With r²SCAN, we obtain for tetragonal Cu3Y5 (P4/mmm) a nearest neighbours (Y–Cu) of 2.97 Å.